formula & symmetry & case & method & remark & result \\
\hline
gas-phase reaction InMe2(NHEt) → InMe2(NH2) + C2H4 & - & - & PBE0-D3(BJ) & - & imaginary frequency of the transition state (absolute value) 1081 cm-1; breaking C-H bond length in the transition state 1.703 Å; breaking N-C bond length in the transition state 1.537 Å; RTS(N-H) for bond formation 1.155 Å \\
cyclo[CCHCHCHCH] adsorbed on Al-terminated γ-TiAl(110) & - & - & r²SCAN+rVV10//rev-vdW-DF2 & the same calculation in rev-vdW-DF2 missed its lab check; the slab's lower magnetic state isn't used & formation energy ΔEf with respect to gaseous CH₄ and H₂ 6.64 eV \\
diamond cubic Si & Fd3̄m & Tc in an interstitial position (Tcᵢ), ground-state structure at each charge state q & HSE & - & trace of the relaxation volume tensor for q = +1, EF at the VBM 2.0 Å^3; relaxation volume (charge state +1, electron reservoir at the CBM) -0.8 Å^3; change in formation energy per unit tensile biaxial strain in the (001) plane for charge state +1 with the Fermi level at the valence band maximum -16 meV/%; first derivative of the defect formation energy with respect to tensile strain, [110] uniaxial stress, q = +1, Fermi level pinned at the top of the valence band -7 meV/% \\
an extra Ru atom in amorphous Si2N2O & - & charge 0, mean over cells' lowest sites & HSE06 on r²SCAN geometries & not checked against measurements; a learned potential made the glass; the guest binds to a flaw of the glass in some cells; the glass settled further in some cells & solution energy with a gas-phase Ru atom as reference -3.06 eV \\
wurtzite-type AlN with yttrium substituted on 8.33% of the cation sites & - & (0001) film, biaxial strain ε = 0%, one quasi-random cation arrangement in an Al₄₄Y₄N₄₈ cell & GGA-PBEsol & the same calculation in r2SCAN+rVV10 missed its lab check & optical dielectric constant normal to the c-axis 4.85; high-frequency relative permittivity ε∞ along c 5.05 \\
Ru(0001)-(2×2)-O surface (0.25 ML, hcp sites) & - & reaction H2S → SH* + H* (dissociative adsorption), 1.01 nm² surface cell & RPBE//r²SCAN+rVV10 & not checked against measurements & adsorption energy before reaction (negative if bound) -0.58 eV; overall reaction energy, from the separated reactants to the product -0.25 eV; ΔE_rxn from the separated reactants to the product, at the most favourable site found -1.08 eV \\
SO2 adsorbed on hydroxylated anatase TiO2(001), with 4.7 terminal OH per nm² & - & coverage 0.78 per nm², intact & rev-vdW-DF2//r²SCAN+rVV10 & not checked against measurements; the real surface's reconstruction is left out & adsorption energy, negative when adsorption is favourable -0.43 eV \\
adsorbate-free amorphous HfO₂ & - & reaction Hf* + SiCl4(g) → [1 Si in Hf's place]* + HfCl4(g) at a top Hf atom (originally bonded to 5 O), 1.19 nm² surface cell & RPBE//r²SCAN+rVV10 & not checked against measurements; one patch of a glass that a learned potential made & conversion energy ΔE_conv -0.45 eV \\
Si₂₈B₂₄N₅₄C₈H₁₀ model of amorphous SiBCN with 8 at.% hydrogen & - & reaction B-N + H2O → B-OH + H-N of one molecule with one B-N bond, one site selected for a low TS, d(B–N) = 1.46 Å, neighbors: 2 N + 1 C (attacked B), 1 B + 2 Si (leaving N), angles to the bond at N = 109°, 114° & rev-vdW-DF2 on r²SCAN+rVV10 geometries & the same calculation in r2SCAN+rVV10 missed its lab check on reaction energies; the glass is a bond-switching model; this glass's gap and easiest reactions may be those of defects; the attacked bond doesn't fully break & ΔrE relative to the infinitely separated molecule and glass, negative if exoergic -0.92 eV \\
gas-phase oxidative addition Rh(EtCp)(CO) + SiH4 → RhH(EtCp)(SiH3)(CO) & - & - & ωB97X-D3(BJ) & - & net charge on the Rh atom in reactant 1 by Hirshfeld partitioning 0.21 e; bond distance d(Si–H) (reactant 2, reacting bond) 1.48 Å; second-reactant Mayer bond order for the Si–H bond that undergoes reaction 0.96; Si Hirshfeld charge (reactant 2) 0.29 e \\
cubic O₃SrTi & Pm3̄m & substitutional Pb on the Sr site (PbSr) & HSE & a further charge may be stable & single stable charge state of the dopant 0.00 e \\
Si₃₆N₂₂C₂₈H₅₄ model of a-SiCN:H at 39 at% H & - & reaction Si-N + HBr → Si-Br + H-N of one molecule with one Si-N bond, at one 1.77 Å bond picked for a low transition state, with the attacked Si bonded to 1 H, 1 N and 2 C, and the leaving N to 1 H and 2 Si at angles of 114° and 121° to the bond & transition-state theory on r²SCAN+rVV10 & not checked against measurements; the glass is a bond-switching model; the highest of 2 saddles; no tunnelling or back reaction & log10 prefactor (s⁻¹, incl. ZPE term, 25 °C) 10.9; base-10 logarithm of the unimolecular rate constant in s⁻¹ for reaction of the pre-reactive complex at 400 °C 8.4; log₁₀ of the pseudo-first-order rate constant per bond in s⁻¹, in equilibrium with gas at 1 bar and 400 °C 5.2; log10 prefactor (s⁻¹, incl. ZPE term, 400 °C) 10.7; base-10 logarithm of the unimolecular rate constant in s⁻¹ for reaction of the pre-reactive complex at 900 °C 9.2; log₁₀ of the pseudo-first-order rate constant per bond in s⁻¹, in equilibrium with gas at 1 bar and 900 °C 5.1 \\
gas-phase abstraction Al(CH3CH(CH3)O)(CH3)2 + CH3 → Al(CH3CH(CH2)O)(CH3)2 + CH4 & - & - & transition-state theory with Eckart tunneling on PW6B95-D3(BJ)//ωB97X-D3(BJ) & - & log10 k_HPL at 100 °C (k in cm³/molecule/s) -19.1; log10 k_HPL at 200 °C (k in cm³/molecule/s) -18.1; log10 k_HPL at 300 °C (k in cm³/molecule/s) -17.4; log10 k_HPL at 400 °C (k in cm³/molecule/s) -16.8 \\
gas-phase dissociative ionization e⁻ + Si(OH)2(OEt) → Si(OH)(OEt)⁺ + OH + 2 e⁻ & - & - & PBE0-D3(BJ)//ωB97X-D3(BJ) & not checked against measurements & thermochemical reaction threshold ΔE(0 K) 11.92 eV \\
adsorbate-free amorphous Al₂O₃ & - & reaction Al(CF3COO)2* + CF3COOH(g) → Al(CF3COO)3* + H* (on O) at a top Al atom (originally bonded to 3 O), 1.11 nm² surface cell & r²SCAN+rVV10 & not checked against measurements; crowded by its periodic images; one patch of a glass that a learned potential made & ligand uptake energy (negative = exothermic) -1.92 eV \\
Ti in place of Hf at the 180° domain wall on (100) in polar orthorhombic (Pca21) HfO2 & - & with the tetragonal pattern kept and the polar layers in register, charge 0, defect at (0, 0, 0) of the non-polar parent's cell, one defect per 51 Å² of wall, wall moving with oxygen staying in its cation tetrahedron & r²SCAN+rVV10 & not checked against measurements; depends on the cell's width & pristine-wall migration barrier for the same area of wall 0.308 eV \\
isolated neutral He–Sb atom pair & - & state: lowest found, energy reference: free atoms & scalar-relativistic ωB97M-V & not checked against measurements & pair potential V(r) at r = 0.35 Å 615.3 eV; pair potential V(r) at r = 0.4 Å 437.1 eV; pair potential V(r) at r = 0.45 Å 320.1 eV; pair potential V(r) at r = 0.5 Å 241.1 eV; pair potential V(r) at r = 0.6 Å 145.7 eV; pair potential V(r) at r = 0.7 Å 91.73 eV \\
α-cristobalite SiO2(101) with 4.9 single silanols per nm² & - & C atom (in C7H5O2Ru; bonded to O and Ru; one of 2 alike) of the adsorbed product of the step O-H* + RuCpEt(CO)2 → O-Ru(C5H5)(CO)2* + C2H6, coverage 0.61 per nm² & r²SCAN+rVV10 & the product may have lower forms & C-O bond distance 1.14 Å; C-Ru bond distance 1.87 Å; height h above the top non-H atom of the adsorbate-free slab 1.2 Å \\
a-In-Ga-O (cation ratio In:Ga = 3:1) & - & In atom (neighbours O at 2.11, 2.13, 2.14, 2.18, 2.22 and 2.28 Å; nearest metal In at 3.16 Å; 2.71 Å from the defect) at interstitial H (charge +1; as a hydroxyl; nearest metals In at 2.4 Å, Ga at 2.7 Å, In at 2.7 Å, In at 2.8 Å and In at 2.9 Å) & HSE06 ΔSCF on r²SCAN geometries & not checked against measurements; a learned potential made the glass; without the cell's charged background, about 0.2 eV higher per unit of positive charge & In 3d binding energy relative to the average for indium in the defect-free film -0.08 eV \\
HfO₂ in the tetragonal P42/nmc structure with Mg replacing 6.25% of the cations, charge-balanced by vacancies on 3.12% of the O sites & - & σ = 0, single SQS configuration, Hf₃₀Mg₂O₆₂ & HSE & not checked against measurements; the tetragonal cell is distorted, and is tetragonal only on average & computed band-gap energy (counting any defect levels) 6.05 eV \\
freestanding (001)-oriented film of GeO₂ in the α-PbO₂ structure (Pbcn, 10 cation layers thick) & - & Miller indices referred to a 4.3 × 5.3 × 4.8 Å cell, clean surface & r²SCAN+rVV10 & not checked against measurements & surface energy γ (mean of both faces) 1.87 J m⁻²; relative energy with respect to the bulk rutile phase (P42/mnm) 367.8 meV per cation; energy of the bulk counterpart above bulk rutile (P42/mnm) 99.7 meV per cation; magnitude of the vacuum-level step across the film 0.00 eV \\
CH₂CC* + O* -> CHCC* + OH* on Ni (111) & - & - & rev-vdW-DF2 & not checked against measurements & reaction energy at infinite separation of the adsorbed species 0.39 eV \\
gas-phase dissociative electron attachment e⁻ + RhCp(CO)(PMe3) → RhCp(PMe3)⁻ + CO & - & - & PBE0-D3(BJ)//ωB97X-D3(BJ) & not checked against measurements & thermochemical reaction threshold ΔE(0 K) 2.00 eV \\
amorphous phase of In-Ga-Zn-O with 1:3:6 cation stoichiometry & - & Zn atom (bonded to 4 O; 2.98 Å from the defect) at an O vacancy holding one H (charge +1; as H on metal; the missing O was bonded to 1 In and 2 Zn; nearest metals Zn at 1.9 Å, In at 2.1 Å, Zn at 2.4 Å, Zn at 3.0 Å and Zn at 3.0 Å) & r²SCAN & such values missed their lab check; a learned potential made the glass & ⁶⁷Zn quadrupole coupling C_Q (eQV_zz/h) -16.6 MHz; electric field gradient asymmetry parameter 0.69 \\